DFT results

compound & space group & case & method & remark & result \\
\hline
trigonal HfWN & P31m, no. 157 & - & MACE-MPA-0 (machine-learned potential) & - & lowest optical-branch frequency at the BZ center (negative for an imaginary mode) 19.32 cm⁻¹ \\
tetragonal Ti$_{3}$Co$_{2}$Cu & P4/mmm, no. 123 & -1.5% biaxial strain in the (001) plane & PET-OMat-S (machine-learned potential) & - & lowest optical-branch frequency at the BZ center (negative for an imaginary mode) 87.60 cm⁻¹ \\
orthorhombic Nb$_{2}$PtSi$_{2}$ & Immm, no. 71 & - & HSE06 & - & lowest optical-branch frequency at the BZ center (negative for an imaginary mode) 109.7 cm⁻¹ \\
rhombohedral Ga$_{4}$AsBi$_{3}$ & R3m, no. 160 & - & SevenNet-l3i5 (machine-learned potential) & - & lowest optical-branch frequency at the BZ center (negative for an imaginary mode) 24.83 cm⁻¹ \\
rhombohedral YLiSTe & R-3m, no. 166 & - & PBEsol & - & lowest optical-branch frequency at the BZ center (negative for an imaginary mode) 57.99 cm⁻¹; average high-frequency dielectric constant 7.043; directionally averaged long-wavelength refractive index 2.654; birefringence Δn (n$_{e}$ − n$_{o}$) -0.040 \\
trigonal NiAuPb$_{2}$ & P-3m1, no. 164 & -1.2% biaxial strain in the (10-10) plane & HSE06 & - & lowest optical-branch frequency at the BZ center (negative for an imaginary mode) 75.73 cm⁻¹ \\
Al3BAs3Sb & P3m1 & - & HSE06 & doubtful: differences from other cells or methods may come from unequal k-meshes, smearings or other settings & lowest optical-branch frequency at the BZ center (negative for an imaginary mode) 49.99 cm⁻¹ \\
orthorhombic Ba$_{2}$SrCdS$_{4}$ & Cmmm, no. 65 & - & r²SCAN & - & lowest optical-branch frequency at the BZ center (negative for an imaginary mode) -56.84 cm⁻¹; average high-frequency dielectric constant 5.097; directionally averaged long-wavelength refractive index 2.258 \\